Computed values

1. Rb5SbO4Cl2 in Amm2, #38: r²SCAN+rVV10 quadrupole coupling size (Cl) 5.21 MHz, highest NQR line (Cl) 2.65 MHz
2. YSn2 in Cmmm, #65: r2SCAN states at the Fermi level per eV per atom of its element (Y 4d) 0.42, states at the Fermi level per eV per atom of its element (Sn 5s) 0.034, states at the Fermi level per eV per atom of its element (Sn 5p) 0.29